harmonic phonons in HSE06 (as a correction to r²SCAN's) run on lithium neptunium oxide Li₅NpO₆ in P3₁12, element: Np finished: HSE06 rms displacement of Np along one axis at 0 K = 0.0261 Å, HSE06 rms displacement of Np along one axis at 298 K = 0.064 Å